SevenNet-0 (machine-learned potential) run on MnPd8 [#139] finished: stiffness matrix element C44 = 64.84 GPa, isotropic Poisson ratio (VRH) = 0.373, polycrystalline longitudinal sound velocity = 4.170 km/s, aggregate shear-wave velocity VS = 1.875 km/s, elastic Debye temperature θD = 253.8 K
r2SCAN+rVV10 run on 6R-TaSe2 [#160], Na substitutional on Ta (site 1 of 2), 1 in 8 finished: cell parameter a = 3.523 Å, c-axis lattice parameter = 37.83 Å, average distance from the impurity site to the 6 nearest atoms = 2.674 Å, ΔV_atom/V_atom = 2.676 %